Computed values

Crystal & Symmetry & Method & Result \\
\hline
CePdSbH & P3m1 & r2SCAN & sizes of spin moments (with spin-orbit coupling, Ce) 0.91 μB \\
K2SrU2O7 & I4/mmm & r²SCAN+U & sizes of spin moments (with spin-orbit coupling, U) 0.79 μB \\
Y2NiIr4Si3 & P-4m2 & r2SCAN & sizes of spin moments (with spin-orbit coupling, Ni) 0.33 μB \\
KNa2UF6 & R3 & r²SCAN+U & sizes of spin moments (with spin-orbit coupling, U) 2.35 μB; net spin moment (with spin-orbit coupling) 2.90 μB per formula unit \\
Mg4IrIn & C2/c & r2SCAN & sizes of spin moments (with spin-orbit coupling, Ir) 0.00 μB \\
FeRhAu2 & P4mm & r2SCAN & sizes of spin moments (with spin-orbit coupling, Fe) 3.30 μB; sizes of spin moments (with spin-orbit coupling, Rh) 0.83 μB; net spin moment (with spin-orbit coupling) 4.12 μB per formula unit \\
Sc6VBi2 & P-62m & r2SCAN & sizes of spin moments (with spin-orbit coupling, V) 2.12 μB; net spin moment (with spin-orbit coupling) 0.05 μB per formula unit \\
La8Bi5As & I-4 & r²SCAN+rVV10 & sizes of spin moments (with spin-orbit coupling, La) 0.20 μB; net spin moment (with spin-orbit coupling) 3.92 μB per formula unit \\
CuCrW2O8 & C2/c & r²SCAN+U & sizes of spin moments (with spin-orbit coupling, Cr) 2.42 μB \\
Y6RuSn2 & P-62m & r2SCAN & sizes of spin moments (with spin-orbit coupling, Ru) 0.16 μB; net spin moment (with spin-orbit coupling) 0.97 μB per formula unit \\
Cs2MnTe3 & Cmcm & r²SCAN+rVV10 & sizes of spin moments (with spin-orbit coupling, Mn) 4.04 μB \\
Ca2CoIr3Ga4 & P-4m2 & r2SCAN & sizes of spin moments (with spin-orbit coupling, Co) 1.48 μB \\
K2Y2PuS6 & C2/m & r²SCAN+rVV10 & sizes of spin moments (with spin-orbit coupling, Pu) 3.77 μB; net spin moment (with spin-orbit coupling) 3.86 μB per formula unit \\
Pu2Pt3Si5 & Ibam & r2SCAN & sizes of spin moments (with spin-orbit coupling, Pu) 4.67 μB \\
RaGdCuSe3 & Cmcm & r²SCAN+rVV10 & sizes of spin moments (with spin-orbit coupling, Gd) 6.94 μB \\
Co3Ir & Pm-3m & r2SCAN & sizes of spin moments (with spin-orbit coupling, Co) 2.13 μB; sizes of spin moments (with spin-orbit coupling, Ir) 0.81 μB; net spin moment (with spin-orbit coupling) 6.92 μB per formula unit \\